## gaseous WHF3, name: trifluorohydridotungsten
r2SCAN-D4//ωB97X-D3(BJ) results
remark: not checked against measurements
vertical IP: 8.89 eV
adiabatic IE: 8.45 eV
electron affinity (vertical): 0.30 eV

## Cu₂O(100) with a bridging OH density of 5.6 nm⁻², as a model of the native oxide on Cu, reaction C6H11O* + H* → C6H12O at a full inhibitor layer of 3-hexyne (bound by hexyne + H* → C6H11*; 2.8 per nm²), 1.43 nm² periodic slab model
r2SCAN+rVV10 results
net Bader charge of the reacting H atom at the TS: 0.64 e

## a-InGaZnO (In:Ga:Zn = 3:1:1), O atom (bonded to 3 In and 1 Zn; 3.44 Å from the defect) at an O vacancy holding one H (charge -1; as H on metal; the missing O was bonded to 2 In and 1 Zn; nearest metals Ga at 1.1 Å, Zn at 1.8 Å, Zn at 2.0 Å, In at 3.3 Å and Zn at 3.4 Å)
HSE06 on r2SCAN geometries results
remark: such values missed their lab check; a learned potential made the glass; it may ionize in a larger cell; metals trap two of the electrons, and in HSE06 such forms are almost never as stable as charge +1
electric quadrupole coupling constant C_Q of the O-17 nucleus: -1.93 MHz

## the aqueous equilibrium [TaF2(OH)4]⁻ + HF ⇌ [TaOF3(OH)(H2O)]⁻ + H2O
ωB97M-V/SMD//B3LYP-D4 with 12 explicit outer waters plus a DLPNO-CCSD(T) correction found without them results
remark: not checked against measurements, and ωB97M-V/SMD's mean absolute error on binding constants is 1.8 log units
log K at 25 °C: 12.5

## gas-phase reaction SiH2Me2 + H2O → SiH2Me(OH) + CH4
r2SCAN-D4//PBE0-D3(BJ) results
reaction enthalpy ΔH_r at T = 298 K: -96.6 kJ/mol

## a-InGaZnO (In:Ga:Zn = 5:1:6), O atom (bonded to 1 In and 3 Zn at 2.01 to 2.17 Å), quenched structure 1, no defects
r2SCAN with semicore states results
remark: such values missed their lab check; a learned potential made the glass
electric quadrupole coupling constant C_Q of the O-17 nucleus: 2.08 MHz

## dimerized Si(100)-(2×1) surface saturated with one H atom per dimer atom, reaction Hacac → acac* + H* (by O-H scission, opening one of the surface's Si-Si bonds; Hacac = acetylacetone (enol)), 1.18 nm² periodic slab model
r2SCAN+rVV10 results
remark: not checked against measurements
reaction energy with the products still adsorbed and the surface annealed, referenced to the separated reactants: -0.55 eV

## Al₃Hf [I4/mmm, No. 139], C_{Al} center, D0_22-ordered, aluminum site at Wyckoff 2b
r2SCAN + defect scattering theory results
remark: not checked against measurements
Δρ_0,avg/c in the dilute limit: 29.7 μΩ cm per at.%
dilute-limit defect resistivity per at.% for current along a: 30.6 μΩ cm per at.%
specific residual resistivity along the c axis (dilute limit): 28.1 μΩ cm per at.%

## zincblende boron nitride, Si_{N} center
DD-RSH-CAM results
remark: this method missed its lab check
ε(0/-1) − E_v: 3.27 eV
E_c − ε(0/-1): 3.28 eV

## interstitial H in a stack of amorphous HfO2 between Ru(0001) electrodes, 7.5 Å from the electrode's outer plane at interface 1, in the amorphous HfO2, 10.5×10¹³ per cm²
DFT (r2SCAN) results
remark: one site in one model; includes a wider rearrangement of the stack; only one void was searched; not checked against measurements
defect formation energy at the electrode Fermi level, referenced to H₂ molecules: -0.73 eV

## gaseous Ti(SH), name: (sulfanyl)titanium
PBE0-D3(BJ)//ωB97X-D3(BJ) results
remark: the doublet is spin-contaminated, so the true gap may differ much
electronic energy difference E(doublet) − E(quartet): 0.51 eV

## In-doped monoclinic HfO₂ (P21/c) with In on 6.25% of cation sites and charge-compensating vacancies on 1.56% of O sites, polar-phase (001) in-plane lattice, ε_∥ = -2%, this phase in its lowest-energy epitaxial orientation, single quasirandom Hf₃₀In₂O₆₃ supercell
r2SCAN+rVV10 results
beta angle of the monoclinic unit cell: 98.0 °
V per cation: 33.44 Å^3
mean biaxial stress (tension positive): -9.5 GPa